Calculated properties

Within LAK, GaIn₂Sc₅N₈ in Cm, No. 8 (+0.75% uniaxial strain along [100]) is found to have a hole effective mass (harmonic mean over directions) of 0.788 m_0.
MgCd2ZnS4 in P3m1 was studied in PBEsol, where its hole effective mass (harmonic mean over directions) equals 0.498 m_0.
WSSe in Cm, No. 8 (-0.8% biaxial strain in the (100) plane) was studied in LDA, where its hole effective mass (harmonic mean over directions) equals 0.777 m_0.
TiNiP2S6 in C2 was studied in PBEsol (remark: doubtful), where its hole effective mass (harmonic mean over directions) equals 0.822 m_0.
Within PBE, Nb₂LiNaO₆ in R32, No. 155 is found to have a hole effective mass (harmonic mean over directions) of 2.460 m_0.
Within LAK, Zr₂LaNaO₆ in Pmma, No. 51 (Pmma order with 67% unlike pairs) is found to have a hole effective mass (harmonic mean over directions) of 1.883 m_0.
TiZr₂HfO₈ in C222, No. 21 (-3% biaxial strain in the (001) plane) was studied in mBJ (remark: doubtful), where its hole effective mass (harmonic mean over directions) equals 3.106 m_0.
Within PBEsol, HfZrSr₂O₆ in Pmm2, No. 25 (remark: doubtful) is found to have a hole effective mass (harmonic mean over directions) of 1.373 m_0.
CaMg2PBi in P3m1 (+3.6% biaxial strain in the (11-20) plane) was studied in PBE (remark: doubtful: the gap is so narrow that the bands may be inverted), where its hole effective mass (harmonic mean over directions) equals 0.169 m_0.
Within GLLB-SC, PbCdSSe in P3m1, No. 156 is found to have a hole effective mass (harmonic mean over directions) of 1.005 m_0.
ordered GaSe₀.₆₂₅S₀.₃₇₅ in P3m1, No. 156 was studied in LDA, where its hole effective mass (harmonic mean over directions) equals 0.226 m_0.
HgBa₂B₂O₆ in R3̄m, No. 166 was studied in mBJ (remark: doubtful), where its hole effective mass (harmonic mean over directions) equals 1.504 m_0.
GeSi9 in I-4m2 (+0.8% uniaxial strain along [100]) was studied in PBE, where its hole effective mass (harmonic mean over directions) equals 0.208 m_0.
Within rSCAN, TiO₂ in P4₂nm, No. 102 is found to have a hole effective mass (harmonic mean over directions) of 2.853 m_0. Measurements on TiO2 (anatase, I41/amd) find a hole mass of 0.8 m_e (298 K).
MgZnSnO4 in Imma (at 6 GPa) was studied in GLLB-SC (remark: doubtful), where its hole effective mass (harmonic mean over directions) equals 1.886 m_0.
ordered Zr₀.₅Ti₀.₅O₂ in P4̄m2, No. 115 was studied in PBE (remark: doubtful), where its hole effective mass (harmonic mean over directions) equals 1.193 m_0.